Simulation summary

Compound & Symmetry & Functional & Remark & Alloy formation enthalpy from the Cm parent compounds InGa3P4 and InAl3P4 [meV/atom] \\
\hline
GaAl2InP4 & Cm, monoclinic & DFT (PBEsol) & doubtful: it includes the strain energy of another functional's geometry & 0.652 \\